Computed values

When NaNbO$_{3}$ in Pnma is calculated with Meep, on r²SCAN with the gap of HSE06, the efficiency of a flat lens's zone at 532 nm is 48.9 %.
When In6Ti2O13 in R-3 is calculated with r2SCAN, the volume is 13.8 Å³ per atom.
We ran r2SCAN on a (331)-oriented surface of senarmontite (Sb$_{2}$O$_{3}$) and found that its surface energy is 0.11 J/m².
We ran HSE06 on Nb$_{2}$AsO$_{6}$F in Imma and found that its complexity factor of the electrons in HSE06 is 0.9, its electron mass in HSE06, in the lightest direction is 0.60 mₑ, its electron mass in HSE06, in the heaviest direction is 1.06 mₑ, its least vertical distance from the electrons' band to the next, near its edge, in HSE06 is 0.38 eV, its assured complexity factor of the electrons in HSE06 is 0.9 and its assured density-of-states mass of the electrons in HSE06 is 0.73 mₑ.
We ran HSE06 on Sr2YTaO6 in I4/m and found that its formation energy is -3.27 eV per atom.
We ran r2SCAN on YScB$_{4}$(11$\bar{2}$4) in P6/mmm and found that its surface energy is 2.31 J/m².
When KBa$_{2}$Nb$_{3}$O$_{9}$ in P$\bar{3}$m1 is calculated with G0W0 from r²SCAN, the narrowing of the bands at the Fermi level by G0W0 from r2SCAN is 8 %, the occupied bandwidth by G0W0 from r2SCAN is 0.77 eV and the quasiparticle weight Z at the Fermi level by G0W0 from r2SCAN is 0.638.
When Mn4Fe3Al in Fmmm is calculated with r2SCAN, the volume is 12.6 Å³ per atom.
We ran DD-r²SCANH with spin-orbit coupling on Zn$_{2}$GeS$_{4}$ in I$\bar{4}$2m and found that its calculated band gap is 4.10 eV.
We ran r²SCAN+rVV10 on the (51-2) surface of AsTeSe in C2/m and found that its surface energy is 0.26 J/m².
When Pd$_{5}$InSe$_{2}$ in I4/mmm is calculated with r2SCAN, the resistivity at 300 K of a square wire 8 nm wide in r2SCAN, with any correction for spin-orbit coupling is 54.0 μΩ cm, the Drude lifetime of the electrons at 300 K is 11.2 fs, the phonon-limited resistivity at 77 K by Ziman's formula in r2SCAN, with any correction for spin-orbit coupling is 10.59 μΩ cm, the plasma energy in r2SCAN is 2.78 eV, the rise of the phonon-limited resistivity with temperature at 300 K in r2SCAN, with any correction for spin-orbit coupling is 0.351 % per K and the ratio of the highest to the lowest resistivity by direction in r2SCAN, with any correction for spin-orbit coupling is 4.99.
When Cr$_{3}$AlC$_{2}$ MAX phase is calculated with PBEsol, the largest atomic moment is 0.55 μB, the magnetisation is 0.24 T, the size of the spin polarisation at Fermi level is 9 % and the lead of parallel spins over the best other order is 10 meV per magnetic atom.